| formula | system | functional | remark | initial-state O 1s binding-energy shift (relative to its element's mean in the defect-free film) [eV] | initial-state O 1s binding-energy shift (relative to the same atom without the defect) [eV] |
|---|---|---|---|---|---|
| amorphous InGaZnO4 of low density (4.75 g/cm³) | O atom (bonded to 1 In and 2 Zn; 3.92 Å from the defect) at an O vacancy (charge 0; the missing O was bonded to 2 In and 1 Zn; nearest metals Zn at 1.6 Å, In at 1.9 Å, In at 2.5 Å, Ga at 3.0 Å and Ga at 3.5 Å) | r2SCAN meta-GGA | not checked against measurements; a learned potential made the glass; with the core hole its sign may differ | -0.14 | -0.31 |
| a-InZnO (In:Zn = 1:3) | O atom (bonded to 4 Zn; 2.89 Å from the defect) at interstitial H (charge -1; as a hydroxyl; nearest metals Zn at 2.3 Å, Zn at 2.5 Å, Zn at 2.6 Å, In at 2.7 Å and Zn at 3.0 Å) | r2SCAN meta-GGA | not checked against measurements; a learned potential made the glass; it may ionize in a larger cell; metals trap two of the electrons, and in HSE06 such forms are almost never as stable as charge +1; without the cell's charged background, about 0.2 eV higher per unit of positive charge; with the core hole its sign may differ | -0.08 | -0.15 |
| amorphous In-Ga-Zn oxide (In:Ga:Zn = 4:2:3) | O atom (bonded to 1 In, 1 Ga and 2 Zn; 3.91 Å from the defect) at interstitial H (charge +1; as a hydroxyl; nearest metals Zn at 2.4 Å, In at 2.4 Å, In at 2.7 Å, In at 2.8 Å and In at 3.0 Å) | r2SCAN meta-GGA | not checked against measurements; a learned potential made the glass; without the cell's charged background, about 0.2 eV higher per unit of positive charge; with the core hole its sign may differ | 0.42 | 0.14 |
| amorphous In-Ga oxide (In:Ga = 1:5) | O atom (bonded to 3 Ga; 3.73 Å from the defect) at an O vacancy holding one H (charge -1; as H on metal; the missing O was bonded to 3 Ga; nearest metals Ga at 1.6 Å, In at 1.8 Å, Ga at 2.1 Å, Ga at 3.1 Å and Ga at 3.4 Å) | r2SCAN meta-GGA | not checked against measurements; a learned potential made the glass; metals trap two of the electrons, and in HSE06 such forms are almost never as stable as charge +1; without the cell's charged background, about 0.2 eV higher per unit of positive charge; with the core hole its sign may differ | 0.82 | 0.17 |
| amorphous In-Ga oxide (In:Ga = 1:1) | O atom (bonded to 1 In and 2 Ga; 1.98 Å from the defect) at an O vacancy (charge +2; the missing O was bonded to 2 In and 1 Ga; nearest metals In at 2.1 Å, In at 2.7 Å, Ga at 3.0 Å, Ga at 3.1 Å and Ga at 3.2 Å) | r2SCAN meta-GGA | not checked against measurements; a learned potential made the glass; includes a lasting rearrangement of the glass; without the cell's charged background, about 0.2 eV higher per unit of positive charge; with the core hole its sign may differ | -0.26 | -0.05 |
| a-In–Ga–Zn–O with cation ratio In:Ga:Zn = 1:1:2 | O atom (bonded to 1 In, 1 Ga and 2 Zn; 3.53 Å from the defect) at interstitial H (charge +1; as a hydroxyl; nearest metals Zn at 2.5 Å, Zn at 2.6 Å, In at 2.8 Å, Zn at 2.8 Å and Zn at 2.9 Å) | r2SCAN meta-GGA | not checked against measurements; a learned potential made the glass; without the cell's charged background, about 0.2 eV higher per unit of positive charge; with the core hole its sign may differ | 0.46 | 0.02 |
| a-InZnO (In:Zn = 2:1) | O atom (bonded to 2 In and 1 Zn; 2.61 Å from the defect) at an O vacancy holding one H (charge -1; as H on metal; the missing O was bonded to 3 In and 1 Zn; nearest metals Zn at 1.8 Å, In at 1.8 Å, In at 2.2 Å, Zn at 2.9 Å and In at 3.2 Å) | r2SCAN meta-GGA | not checked against measurements; a learned potential made the glass; it may ionize in a larger cell; metals trap two of the electrons, and in HSE06 such forms are almost never as stable as charge +1; without the cell's charged background, about 0.2 eV higher per unit of positive charge; with the core hole its sign may differ | -0.25 | 0.10 |
| In2O3 (amorphous) | O atom (bonded to 3 In; 3.05 Å from the defect) at an O vacancy (charge +2; the missing O was bonded to 3 In; nearest metals In at 2.5 Å, In at 2.9 Å, In at 3.2 Å, In at 3.6 Å and In at 3.8 Å) | r2SCAN meta-GGA | not checked against measurements; a learned potential made the glass; includes a lasting rearrangement of the glass; without the cell's charged background, about 0.2 eV higher per unit of positive charge; with the core hole its sign may differ | 0.12 | 0.23 |